hybrid DFT (HSE06) run on Zr3Ir2RhAl3 in P-62m, No. 189 finished: calculated band gap = 0.0 eV
DFT-PBEsol run on Y2ScN3 in P-3m1, (11-20) surface, 8.4 Å film (remark: doubtful: the gap is so narrow that the bands may be crossed or inverted) finished: calculated band gap = 0.1 eV